First-principles data

A sheet of NbPdS6Ta (+3% biaxial strain in its plane) was studied in PBEsol, where its average DOS within approximately ±0.2 eV of the Fermi level equals 0.140 states/eV per atom, its strain energy per atom equals 18.44 meV per atom and its average in-plane stress (tensile positive) equals 3.062 N/m.
tetragonal NbSe5Ta in I4mm was studied in LDA, where its average DOS within approximately ±0.2 eV of the Fermi level equals 0.506 states/eV per atom.